DFT results

PBEsol run on CuAgAl2S2Se2 [P1] finished: mean atomic volume = 20.9 A^3/atom
optB88-vdW run on HgSbP [P3m1] finished: min. optical phonon freq. at Γ (imag. as negative) = 22.07 cm-1
PBEsol run on CsNa2P [R3m] finished: E_f = -0.26 eV/atom
LDA run on AuSn [R-3m] (remark: doubtful: it includes the strain energy of another functional's geometry) finished: E − E(P63/mmc) = 61.42 meV/atom